Formula  Symmetry  System  Functional  Result
ordered Sc₀.₁₂₅Al₀.₈₇₅N  Cm  B replacing Sc (B_Sc), alloy with ordered site occupancies  r2SCAN  Bader charge on B for defect charge state q = 0 2.19 e
rhombohedral barium titanate  -  B replacing Ba (B_Ba)  r2SCAN  Bader charge on B for defect charge state q = +1 2.39 e
AlSb  F-43m  B on Al's site  r2SCAN+rVV10  Bader charge on B for defect charge state q = 0 -0.28 e
GeAsSe  Pnna  B replacing Se (B_Se)  r2SCAN+rVV10  Bader charge on B for defect charge state q = +1 -0.02 e; Bader charge on B for defect charge state q = 0 -0.07 e; Bader charge on B for defect charge state q = -1 -0.11 e; Bader charge on B for defect charge state q = -2 -0.29 e; Bader charge on B for defect charge state q = -3 -0.08 e